- Ga₄P (P4̄3m, no. 215): LDA formation energy per atom 0.2 eV per atom
- As₆GaIn₆P (Imm2, no. 44): LDA formation energy per atom -0.2 eV per atom
- NaS₃Ta (R3c, no. 161): PBEsol formation energy per atom -0.9 eV per atom
- MnCd2Zn3O6 (P3m1): PBE formation energy per atom -1.2 eV per atom
- ordered Cd₀.₅Zn₀.₅O (P3m1, no. 156): LDA formation energy per atom -1.5 eV per atom
- ordered Sn₀.₁₂₅Ge₀.₁₂₅Si₀.₇₅ (Cm, no. 8), Cm ordering, 67% unlike pairs: optB86b-vdW (remark: doubtful: it includes the strain energy of another functional's geometry) formation energy per atom 0.1 eV per atom
- GaMoTa₂ (Fm3̄m, no. 225): PBEsol formation energy per atom 0.0 eV per atom
- K2IBr (P4/mmm): PET-OMat-S (machine-learned potential) formation energy per atom -1.7 eV per atom
- CaTa2O6 (P42/mnm): r2SCAN (remark: doubtful: it includes the strain energy of another functional's geometry) formation energy per atom -3.2 eV per atom
- MgMn4O8 (R-3m), spins ferromagnetic: PBEsol formation energy per atom -1.9 eV per atom
- O₈Pb₂V₂Zn (Cmce, no. 64): PBE+U formation energy per atom -2.0 eV per atom
- ordered PbHf₀.₅Zr₀.₅S₃ (Pmm2, no. 25): PET-OMat-S (machine-learned potential) formation energy per atom -1.0 eV per atom